DFT results

delafossite CuInO2 (R-3m), -0.5% uniaxial strain along [1-100]
functional: SevenNet-l3i5+D3(BJ) (machine-learned potential)
strain-induced change in total energy: 0.123 meV/atom
axial stress under uniaxial loading (tensile positive): -0.565 GPa